* orthorhombic NaCa$_{3}$Sb$_{2}$H in Immm: r²SCAN+rVV10 nearest neighbours (Na–H) 2.26 Å, nearest neighbours (Ca–H) 2.34 Å, nearest neighbours (Ca–Sb) 3.16 Å
* orthorhombic Pu$_{2}$NCl$_{3}$ in Ibam: r2SCAN meta-GGA nearest neighbours (Pu–N) 2.30 Å, nearest neighbours (Pu–Cl) 2.81 Å